DFT results

When the (10-11) surface of CdCo2F6 (space group P-31m) (13.2 Å film) is calculated with DFT-HSE06, the nearest-neighbor distance averaged over all atoms is 2.035 Å, the film thickness measured between the outermost atomic centers is 12.36 Å and the closest atom–atom distance is 1.946 Å.
We ran DFT-r2SCAN on an orthorhombic Ti5In6(001) slab (space group Immm) (6.6-Å-thick slab) and found that its nearest-neighbor distance averaged over all atoms is 2.857 Å, its film thickness measured between the outermost atomic centers is 5.183 Å and its closest atom–atom distance is 2.813 Å.
We ran DFT-PBEsol on a rhombohedral Ba2Pt2Al(10-10) slab (space group R-3m) (7.5-Å-thick slab) and found that its nearest-neighbor distance averaged over all atoms is 2.704 Å, its film thickness measured between the outermost atomic centers is 8.573 Å and its closest atom–atom distance is 2.437 Å.
We ran DFT-r2SCAN on the (001) surface of Ca2RhN2 (space group I4/mmm) (12.2 Å film) and found that its nearest-neighbor distance averaged over all atoms is 2.107 Å, its film thickness measured between the outermost atomic centers is 9.863 Å and its closest atom–atom distance is 1.853 Å.
When an orthorhombic TiTaMo3(010) slab (space group Fmm2) (9.1-Å-thick slab) is calculated with DFT-r2SCAN, the nearest-neighbor distance averaged over all atoms is 2.699 Å, the film thickness measured between the outermost atomic centers is 6.943 Å and the closest atom–atom distance is 2.674 Å.
We ran DFT-r2SCAN on a monoclinic Y5CS5(100) slab (space group C2/m) (5.7-Å-thick slab) and found that its nearest-neighbor distance averaged over all atoms is 2.614 Å, its film thickness measured between the outermost atomic centers is 4.180 Å and its closest atom–atom distance is 2.474 Å.
We ran DFT-r2SCAN on a L12 TiPd3(311) slab (space group Pm-3m) (3.5-Å-thick slab) and found that its nearest-neighbor distance averaged over all atoms is 2.499 Å, its film thickness measured between the outermost atomic centers is 2.544 Å and its closest atom–atom distance is 2.431 Å.
We ran DFT-r2SCAN on the (100) surface of YNiCuSi2 (space group I-4m2) (9.8 Å film) and found that its nearest-neighbor distance averaged over all atoms is 2.421 Å, its film thickness measured between the outermost atomic centers is 8.257 Å and its closest atom–atom distance is 2.229 Å.
When the (001) surface of AgZn4 (space group C2/m) (5.5 Å film) is calculated with DFT-r2SCAN, the nearest-neighbor distance averaged over all atoms is 2.524 Å, the film thickness measured between the outermost atomic centers is 3.950 Å and the closest atom–atom distance is 2.475 Å.
We ran DFT-r2SCAN on the (100) surface of Ba4Bi2O (space group I4mm) (10.4 Å film) and found that its nearest-neighbor distance averaged over all atoms is 2.982 Å, its film thickness measured between the outermost atomic centers is 8.696 Å and its closest atom–atom distance is 2.558 Å.
We ran DFT-r2SCAN on a tetragonal YNbSi(100) slab (space group I4/mmm) (7.9-Å-thick slab) and found that its nearest-neighbor distance averaged over all atoms is 2.747 Å, its film thickness measured between the outermost atomic centers is 6.027 Å and its closest atom–atom distance is 2.637 Å.
When the (11-20) surface of Ag3Cu2Al2 (space group R3m) (4.2 Å film) is calculated with DFT-r2SCAN, the nearest-neighbor distance averaged over all atoms is 2.591 Å, the film thickness measured between the outermost atomic centers is 2.932 Å and the closest atom–atom distance is 2.324 Å.
We ran DFT-r2SCAN on an orthorhombic ordered Ta0.25Nb0.75O2(001) slab (space group Immm) (3.5-Å-thick slab) and found that its nearest-neighbor distance averaged over all atoms is 1.962 Å, its film thickness measured between the outermost atomic centers is 2.527 Å and its closest atom–atom distance is 1.946 Å.
When a 2D slab of rhombohedral CdCl2 (space group R-3m) (3-layer slab) is calculated with r2SCAN+D3(BJ), the nearest-neighbor distance averaged over all atoms is 2.643 Å, the out-of-plane distance between the outermost atoms is 14.65 Å and the mean layer spacing is 5.877 Å.
We ran DFT-r2SCAN on a tetragonal MgHfZrAg(110) slab (space group P4mm) (4.5-Å-thick slab) and found that its nearest-neighbor distance averaged over all atoms is 2.834 Å, its film thickness measured between the outermost atomic centers is 2.201 Å and its closest atom–atom distance is 2.781 Å.
When a hexagonal YSeF(10-10) slab (space group P63/mmc) (3.5-Å-thick slab) is calculated with DFT-HSE06, the nearest-neighbor distance averaged over all atoms is 2.395 Å, the film thickness measured between the outermost atomic centers is 3.196 Å and the closest atom–atom distance is 1.967 Å.
We ran DFT-r2SCAN on a hexagonal LaAg3Zn2(10-10) slab (space group P63/mmc) (3.9-Å-thick slab) and found that its nearest-neighbor distance averaged over all atoms is 2.739 Å, its film thickness measured between the outermost atomic centers is 2.482 Å and its closest atom–atom distance is 2.627 Å.
We ran DFT-r2SCAN on a monoclinic Fe4Pt3Pd2(001) slab (space group C2/m) (15.3-Å-thick slab) and found that its nearest-neighbor distance averaged over all atoms is 2.548 Å, its film thickness measured between the outermost atomic centers is 14.05 Å and its closest atom–atom distance is 2.437 Å.
We ran DFT-PBEsol on a (100) surface slab of SrMgAg5 (thickness ≈ 7 Å, Cu substituted for the outermost Ag) and found that its nearest-neighbor distance averaged over all atoms is 2.629 Å, its out-of-plane distance between the outermost atoms is 5.513 Å and its first-neighbor distance from a substitutional site to the film's host atoms is 2.525 Å.
We ran DFT-r2SCAN on the (010) surface of C54 TiGe2 (space group Fddd) (6.4 Å film) and found that its nearest-neighbor distance averaged over all atoms is 2.598 Å, its film thickness measured between the outermost atomic centers is 5.455 Å and its closest atom–atom distance is 2.534 Å.
When a monoclinic InSnI3(110) slab (space group C2/m) (17.2-Å-thick slab) is calculated with DFT-HSE06, the nearest-neighbor distance averaged over all atoms is 3.045 Å, the film thickness measured between the outermost atomic centers is 16.45 Å and the closest atom–atom distance is 2.891 Å.
We ran DFT-PBEsol on a hexagonal Mg2Eu(10-10) slab (space group P63/mmc) (5.4-Å-thick slab) and found that its nearest-neighbor distance averaged over all atoms is 3.187 Å, its film thickness measured between the outermost atomic centers is 3.777 Å and its closest atom–atom distance is 3.005 Å.
We ran DFT-HSE06 on the (11-20) surface of CsKCd2P2 (space group P-3m1) (6.6 Å film) and found that its nearest-neighbor distance averaged over all atoms is 2.771 Å, its film thickness measured between the outermost atomic centers is 5.479 Å and its closest atom–atom distance is 2.406 Å.
When a tetragonal ScHfCo2(110) slab (space group P4/mmm) (4.4-Å-thick slab) is calculated with DFT-r2SCAN, the nearest-neighbor distance averaged over all atoms is 2.490 Å, the film thickness measured between the outermost atomic centers is 2.393 Å and the closest atom–atom distance is 2.460 Å.
When a hexagonal ZrIrP(10-10) slab (space group P-62m) (11.0-Å-thick slab) is calculated with DFT-r2SCAN, the nearest-neighbor distance averaged over all atoms is 2.449 Å, the film thickness measured between the outermost atomic centers is 10.02 Å and the closest atom–atom distance is 2.285 Å.
When a rhombohedral CsIF6(11-20) slab (space group R-3) (4.1-Å-thick slab) is calculated with DFT-r2SCAN, the nearest-neighbor distance averaged over all atoms is 2.126 Å, the film thickness measured between the outermost atomic centers is 3.044 Å and the closest atom–atom distance is 1.989 Å.
When a tetragonal Mg2La3In(110) slab (space group P4/mmm) (5.5-Å-thick slab) is calculated with DFT-r2SCAN, the nearest-neighbor distance averaged over all atoms is 3.205 Å, the film thickness measured between the outermost atomic centers is 3.510 Å and the closest atom–atom distance is 3.116 Å.
We ran DFT-HSE06 on a tetragonal Cs2HgF4(001) slab (space group I4/mmm) (14.2-Å-thick slab) and found that its nearest-neighbor distance averaged over all atoms is 2.496 Å, its film thickness measured between the outermost atomic centers is 11.75 Å and its closest atom–atom distance is 2.222 Å.
We ran DFT-r2SCAN on a tetragonal Zr4Mn(100) slab (space group I4/m) (11.7-Å-thick slab) and found that its nearest-neighbor distance averaged over all atoms is 2.702 Å, its film thickness measured between the outermost atomic centers is 10.74 Å and its closest atom–atom distance is 2.528 Å.
When a cubic HfZrMoIr(110) slab (space group F-43m) (6.9-Å-thick slab) is calculated with DFT-r2SCAN, the nearest-neighbor distance averaged over all atoms is 2.777 Å, the film thickness measured between the outermost atomic centers is 4.641 Å and the closest atom–atom distance is 2.692 Å.
We ran DFT-r2SCAN on an orthorhombic TaPd2(100) slab (space group Immm) (5.7-Å-thick slab) and found that its nearest-neighbor distance averaged over all atoms is 2.651 Å, its film thickness measured between the outermost atomic centers is 4.268 Å and its closest atom–atom distance is 2.601 Å.
When a hexagonal HfNi6Ge6(10-11) slab (space group P6/mmm) (3.8-Å-thick slab) is calculated with DFT-r2SCAN, the nearest-neighbor distance averaged over all atoms is 2.320 Å, the film thickness measured between the outermost atomic centers is 4.301 Å and the closest atom–atom distance is 2.249 Å.